DFT results

PBEsol gives a (010)-oriented monoclinic Al6AsP2Sb3 surface [#8] (t_film = 18.6 Å) an electron affinity of 4.42 eV.